First-principles data

black arsenic, ultrathin sheet, 2 layers
functional: PBEsol+D3(BJ)
WF: 4.18 eV
expt.: As (R-3m): work function = 3.75 eV (polycrystal, not well substantiated, photoelectric)

TiPtSe3Te (#8), ultrathin sheet, 2 layers
functional: rev-vdW-DF2
remark: doubtful
WF: 4.64 eV

ScB12 (Fm-3m), (001) surface, 3.7 Å film
functional: DFT (PBEsol)
WF: 5.91 eV

Hf2Te3S3, Se_S (next to 2 Hf and 2 Te) in a sheet, 8.33% Se
functional: DFT (r2SCAN)
remark: doubtful
WF: 4.88 eV